Calculated properties

We ran SOGGA11 on Nb5Si2P (Fmmm) and found that its mean density of states in a window of roughly ±0.4 eV centred on EF is 0.526 states/eV per atom.